Simulation summary

formula; space group; system; theory; remark; result
AlGa3P4; P-43m; zirconium at the gallium position (ZrGa), an ordered alloy, with the pure elements as reservoirs; r2SCAN with HSE06 band edges; not checked against measurements; "defect formation energy E^f for a mid-gap Fermi level 0.55 eV; defect charge state q (EF at midgap) 1 e"
rhodium (111) surface, bare before adsorption, with 5.4 × 10¹⁴ Br atoms/cm² adsorbed; -; reaction Br(g) → Br(surface), 0.75 nm² cell; rev-vdW-DF2//r2SCAN+rVV10; "r2SCAN+rVV10 missed its lab check; r2SCAN+rVV10's magnetism here may be an artefact"; cumulative average reaction energy up to this coverage, starting from zero -3.32 eV
gas-phase reaction Al(CH3)2(OH) + H2O → Al(CH3)(OH)2 + CH4; -; -; transition-state theory with Eckart tunneling on PW6B95-D3(BJ)//ωB97X-D3(BJ); "the same calculation in ωB97M-V missed its lab check on rates; overstated, as the saddle lies below the reactants"; "common logarithm of the high-pressure limiting rate coefficient in cm³ molecule⁻¹ s⁻¹ at 100 °C -13.2; common logarithm of the high-pressure limiting rate coefficient in cm³ molecule⁻¹ s⁻¹ at 200 °C -13.2; common logarithm of the high-pressure limiting rate coefficient in cm³ molecule⁻¹ s⁻¹ at 300 °C -13.2; common logarithm of the high-pressure limiting rate coefficient in cm³ molecule⁻¹ s⁻¹ at 400 °C -13.2"
one additional He atom incorporated in an amorphous WSi2 matrix; -; in one cell, at the highest saddle of the easiest endless path, with nearby atoms W 1.81, Si 2.23, W 2.38 Å away, without zero-point energy; DFT (r2SCAN); "not checked against measurements; for H in metallic glasses such barriers are mostly above the measured ones; a learned potential made the glass"; permeation barrier per He atom with respect to He gas 3.54 eV
4H-SiC:Zn (P63mc, [Zn] = 1.3×10²¹ cm⁻³, 2.78% of C sites); -; periodic array of neutral dopants, site beside 4 Si (hexagonal), at the undoped r2SCAN lattice, site symmetry 3m, no spin-orbit coupling; TASK on r2SCAN geometries; "not checked against measurements; another form is close in energy, and other methods may prefer it"; "computed mean energy of the third-lowest minority-spin impurity band in the gap (above the valence band edge) 2.13 eV; computed bottom of the third-lowest minority-spin impurity band in the gap (above the valence band edge) 1.75 eV; computed top of the third-lowest minority-spin impurity band in the gap (above the valence band edge) 2.45 eV; filling of the third-lowest minority-spin impurity band in the gap 9.0 %; share on Zn of the third-lowest minority-spin impurity band in the gap 29 %; share on Zn's neighbors of the third-lowest minority-spin impurity band in the gap 29 %"
short-circuited Cr(001)/BaTiO3(001)/Cr(001) capacitor with a tetragonal P4mm film; -; 16 cation planes thick, ending in TiO2 below and BaO above, bcc Cr strained to fit the film, abrupt single-domain model, polarized away from the top interface; PBEsol with a finer k-mesh on r2SCAN+rVV10 geometries; "the same calculation in HSE06 missed its lab check; carriers spilled into the film in r2SCAN+rVV10, so barriers and fields reflect a pinned band edge, not the interface; electrons in the film probably pin an interface's barrier"; "Φn (P pointing away from the interface) -0.46 eV; electron SBH at the interface on the head side of the polarization vector 0.07 eV; hole barrier Φh at the interface with negative bound polarization charge 2.29 eV; hole injection barrier at the electrode to which the polarization points 1.76 eV"
zinc blende ZnO co-doped with 16.7% Li and 16.7% Ga on the cation sites; -; stress-free, one quasi-random Zn32Li8Ga8O48 cell; r2SCAN+rVV10; -; "effective coordination number around O 3.9; mean bond distance of O to its bonded neighbours 1.937 Å"
Ti–O bond cleavage in Ti(OH)3-OTi(OH)3 (a cluster model of TiO2) by OH⁻ in aqueous solution; -; 2 further explicit waters, etchant at 1 mol/L, hydrolysis; PBE0-D3(BJ)/SMD//B3LYP-D4; "this method missed its lab check; includes the metal's uptake of water; the metal may hold too few waters; forms with a further bridge, which can be much lower, were left out"; "ΔG of the reactant complex vs. separated reactants (25 °C) -55.2 kJ mol⁻¹; Gibbs energy of activation Δ‡G from separated reactants (titanium–oxygen bond cleavage, T = 25 °C) -11.3 kJ mol⁻¹; product-complex free energy at 25 °C, referenced to the free reactants -29.6 kJ mol⁻¹"
4H-SiC; -; chlorine-gallium pair (ClC–GaSi), 4H polytype, charge +1, spin 1/2, on the hexagonal site of C and the hexagonal site of Si, about Cs symmetry, nucleus: Si with 4 C at 1.88 to 1.90 Å and 1 Si at 2.63 Å, 2.63 Å from the atom with the most spin, mean of 2 alike; DD-PBE0 on HSE06 geometries; the isotropic part lacks core polarization; "²⁹Si a_iso -28.4 MHz; ²⁹Si anisotropic hyperfine parameter b (with A∥ = a + 2b) -1.08 MHz"
fluorite CaF2; -; oxygen-vacancy pair (OF–VF), charge +1, C2v symmetry, atom: the defect's O, with 4 Ca and 4 F as neighbours; DFT (r2SCAN); -; "Einstein wavenumber ν̃_E in the stiffest direction with the remaining atoms held fixed 391 1/cm; second-highest vibrational wavenumber from the single-atom partial Hessian (all other atoms frozen) 239 1/cm; lowest principal Einstein frequency of the atom with the rest of the lattice held fixed 236 1/cm"
Si0.5Ge0.5(100)(2×1) with two Cl per dimer (one on each atom); -; "etch step (*Ge)SiCl3 + H(g) → *Ge• + SiHCl3(g) (H• breaking the last Si-Ge back bond, from the Si side; once the site has reacted with 2 Cl2), at a site with one Si that starts bonded to Cl at 2.07, Cl at 2.07, Cl at 2.08, Cl at 2.69 and Ge at 2.55 Å, whose 2.55 Å bond breaks, 1.22 nm² cell"; HSE06-D3(BJ)//r2SCAN+rVV10; "not checked against measurements; includes the strain of a crowded layer; may include the relief of strain in an etched pit; one random arrangement of the alloy; other bonds change too"; ΔE_rxn with reactants and products at infinite separation -3.39 eV
V_O + 2H defect close to the β-Ga2O3(-201)/amorphous Al2O3 interface; -; 3.1 Å into the amorphous Al2O3 from interface 1; DFT (r2SCAN); "one site in one model; shallow levels aren't counted; the passivant doesn't stay bonded at the defect; its depth differs with its charge"; "ground-state charge q at the p-type limit (EF = VBM) of β-Ga2O3 4 e; stable charge state at EF = CBM of β-Ga2O3 2 e"
clean GaAs(001)-c(4×4)β; -; reaction CCl4(g) → CCl3* + Cl* (dissociative adsorption) at the two atoms of one dimer (bare As and bare As), the dimer is the middle one of its block, 1.28 nm² cell; HSE06-D3(BJ)//r2SCAN+rVV10; "r2SCAN+rVV10 missed its lab check on barriers; its electronic state is in doubt; the path was followed in a higher electronic state; the saddle may be that of another motion"; "barrier height referenced to the adsorbed state 1.48 eV; apparent barrier referenced to separated reactants 0.93 eV; ΔE‡_rev 1.18 eV; effective energy barrier (largest climb from any state to any later state on the path) 1.48 eV"
Ga substituting for Si near the a-SiO2/a-InGaZnO4 interface; -; 0.1 Å into the amorphous SiO2 from interface 1, at a site bonded to 4 O; TASK; "one site in one model; one charge is only metastable; involves a charge at which the stack's own anions bond to each other; not converged with the cell's size; the same calculation in HSE06 missed its lab check"; Et − Ev (+1/0), a-InGaZnO4 -0.91 eV
W; Im-3m; Ar migration by the interstitial mechanism; PBEsol on rescaled r2SCAN geometries; "not checked against measurements; the small cell strains the interstitial, raising its energy; the small cell strains the saddle, raising its energy"; "activation barrier for 3D migration neglecting zero-point vibrational energy 0.27 eV; migration energy Em for three-dimensional diffusion including r2SCAN ZPE 0.26 eV"
amorphous multicomponent oxide with In, Ga and Zn cations in a mole ratio of 3:2:1; -; "O atom (bonded to 2 In and 1 Ga; to 2 In and 2 Ga without the defect; 2.98 Å from the defect) at an O vacancy holding one H (charge +1; as H on metal; the missing O was bonded to 1 In, 1 Ga and 2 Zn; nearest metals Ga at 1.9 Å, Zn at 2.3 Å, In at 2.5 Å, Zn at 2.6 Å and Ga at 3.2 Å)"; LAK on r2SCAN geometries; "such values missed their lab check; a learned potential made the glass; includes a lasting rearrangement of the glass"; oxygen-17 quadrupolar coupling C_Q 4.81 MHz